DFT results

formula, symmetry, system, theory, remark, hole mass (harmonic mean over directions) [m_e]
GaB3N3As, Cm, -, DFT-LDA, doubtful, 0.391
WS2 (tungsten disulfide), P6_3/mmc, "ultrathin sheet, thickness 1 layer", rev-vdW-DF2, -, 0.417
SnGe3S2Te2, Pm, -, DFT (PBE), doubtful, 0.383
Cs2SnBr2ClI3, Fmm2, -, DFT (PBE), doubtful, 0.840
InAlSe2, -, sheet, DFT (PBE), -, 2.867
Cs4Ag3AuO4, Fmm2, -, DFT (PBE), doubtful, 2.784
HfZrCl8, P2, -, PBE+D3(BJ), doubtful, 2.056
In4TeSeS2, Pm, -, rev-vdW-DF2, doubtful: the gap is so narrow that the bands may be inverted, 0.172